At the r2SCAN meta-GGA level, S replacing As in Al₂PAs (Pca2₁) (1 of 8 replaced) shows a net spin moment of the cell of 1 μB and a largest spin moment on one atom of 0.132 μB. According to OFR2, TaFeB₄ (P6/mmm) has a density of states within about 0.2 eV of the Fermi level of 0.349 states/eV per atom. According to HSE06 hybrid DFT, a (110)-oriented slab of Au₈Sb (t ≈ 13 Å, outermost Au atoms replaced with Pd) has a work function of 4.69 eV. According to DFT (PBEsol), a (110) slab of Ba₃Ga₂ (C2/c) (6.1 Å thick film) has a surface energy of 0.36 J/m2. According to TM, ScTiAl₆ (P4/mmm) has a density of states within about 0.4 eV of the Fermi level of 0.420 states/eV per atom. According to HSE06 hybrid DFT, Y5Sc3As7P (R3m) has a formation energy of -1.72 eV/atom. At the CAM-B3LYP level, Zr replacing Zn in wurtz-stannite Cu₂ZnSiS₄ (1 of 4 replaced) shows a calculated gap between filled and empty levels of 3.206 eV. According to DFT (PBEsol), Mg2CdZn2S5 (I-4m2) has an elastic Debye temperature of 305.9 K.